Simulation summary

When a Mg dopant on a Hf site (Mg_Hf) in HZO (HfZrO4) (Pc, No. 7) (polar orthorhombic phase, Hf and Zr in alternate (001) planes, charge -2, atom: Hf with 7 O at 2.05 to 2.28 Å, 3.6 Å from the defect) is calculated with HSE06 ΔSCF on r²SCAN geometries (remark: such values missed their lab check, which had only other elements; the frozen core may make Hf's shifts 10 to 20% too large), the Hf 4f XPS chemical shift relative to the defect-free host is -0.44 eV.
When a H interstitial defect (H_i) in monoclinic hafnium oxide (charge +1, atom: Hf with 7 O at 2.07 to 2.18 Å and 1 H at 2.35 Å, 2.3 Å from the defect) is calculated with HSE06 ΔSCF on r²SCAN geometries (remark: such values missed their lab check, which had only other elements; the frozen core may make Hf's shifts 10 to 20% too large), the Hf 4f XPS chemical shift relative to the defect-free host is 0.38 eV.